DFT results

Calculations on a substrate-free HfO2 film 6 cation layers thick, cut parallel to the (-111) plane of the monoclinic P21/c crystal (with 2 H2O taken up on each face, doped with 1 Ti for Hf per 44 Å² cell, dopants in the outermost cation layer) with PBEsol on r2SCAN+rVV10 geometries (remark: not checked against measurements) yield a dissolution energy of rutile TiO2 with displaced host cations forming monoclinic HfO2 of 0.147 eV per Ti. Calculations on a substrate-free ZrO2 film 6 cation layers thick, cut parallel to the (-111) plane of the monoclinic P21/c crystal (with 2 H2O taken up on each face, doped with 1 Ti for Zr per 44 Å² cell, dopants in the outermost cation layer) with PBEsol on r2SCAN+rVV10 geometries (remark: not checked against measurements) yield a dissolution energy of rutile TiO2 with displaced host cations forming monoclinic ZrO2 of 0.213 eV per Ti.